DFT results

LAK on r2SCAN geometries predicts that an O atom (bonded to 4 Zn; 3.13 Å from the defect) at an O vacancy holding one H (charge +1; as H on metal; the missing O was bonded to 2 Ga and 1 Zn; nearest metals Ga at 1.8 Å, Zn at 1.9 Å, Zn at 2.5 Å, Ga at 3.2 Å and Zn at 3.6 Å) in amorphous Ga-Zn oxide (Ga:Zn = 1:2) (remark: such values missed their lab check; a learned potential made the glass; includes a lasting rearrangement of the glass) has a ¹⁷O quadrupolar coupling constant C_Q of 3.87 MHz.

DFT (r2SCAN) gives an In atom (bonded to 6 O; 3.99 Å from the defect) at an O vacancy holding two H (charge +2; as one H on metal and a hydroxyl; the missing O was bonded to 2 In and 2 Zn; nearest metals Zn at 1.8 Å, In at 2.1 Å, In at 2.4 Å, Zn at 3.0 Å and Ga at 3.4 Å) in amorphous mixed oxide of indium, gallium and zinc in the atomic proportions 1:1:2 (remark: such values missed their lab check, which had only other elements; a learned potential made the glass) a C_Q(¹¹⁵In) of 312 MHz and a quadrupolar asymmetry parameter η_Q of 0.41.

r2SCAN+rVV10 predicts that the etch step (*N)2SiF2 + COF2(g) → (*N)SiF3 + *N(COF) (COF2 breaking the Si-N back bond; once the site has reacted with 1 HF; the site also has a dative bond to *NH2) on NH₂/NH-terminated β-Si₃N₄(0001) (6.0 NH₂/nm², 6.0 NH/nm²) (A_cell = 1.50 nm²) (remark: not checked against measurements) has a binding energy of the reactant to the surface (negative if bound) of -0.48 eV and a reaction energy from separated reactants to product of -0.19 eV.

DFT (PBEsol) predicts that one Cu adatom on 0.25 ML O/Ir(111) (remark: not checked against measurements; the added element's arrangement is assumed) has a hopping diffusion barrier E_hop along the lowest-barrier direction of 0.331 eV.

HSEsol gives a Ga(Sn) center in rutile SnO₂ (space group P4₂/mnm, tetragonal) (ground-state configuration in each charge state) (remark: not checked against measurements) an algebraically smallest eigenvalue of P_ij, the elastic dipole tensor, in the -1 charge state with E_F at the valence-band edge (positive if the crystal expands) of -8.4 eV, a middle eigenvalue of the elastic dipole tensor, charge state -1, E_F at the valence band maximum (positive for lattice expansion) of -5.7 eV and a largest elastic dipole eigenvalue at charge -1, Fermi energy at the valence-band maximum (positive if the lattice expands) of -3.9 eV.

RPBE predicts that a Si dangling bond (backed by two N and one O) near the interface of Si2N2O on Si(001) (3.5 Å into the amorphous Si2N2O from interface 1, total charge 0, reaction: Si• + HCl → Si-Cl + H) (remark: one path at one site in one model; an end point may not be fully relaxed; the path dips below its start; the products have a lower arrangement; not checked against measurements) has an energy of reaction (final minus initial state) of 0.25 eV.

r2SCAN with semicore states predicts that an O atom (bonded to 2 In, 1 Ga and 1 Zn at 2.02 to 2.15 Å) in amorphous InGaZnO4 (cooled at 270 K/ps) (defect-free, quenched sample 3) (remark: such values missed their lab check; a learned potential made the glass) has a ¹⁷O quadrupolar coupling constant C_Q of -2.94 MHz.

PBEsol ΔSCF on r2SCAN+rVV10 geometries gives an S atom (in C2H5S, which has no bond to the surface; bonded to C) of the adsorbed product of the step OH* + EtSH → SEt* + H2O on hydroxylated (111) surface of MgO with a bridging OH coverage of 13.1 nm⁻² (areal coverage of 1.09 per square nanometer) (remark: its lab check passed, but had no case like this; the product may have lower forms) a S 2p3/2 core-electron binding energy (CEBE) from the adsorbate-free substrate's vacuum level on a scale anchored to one measured line of 164.21 eV.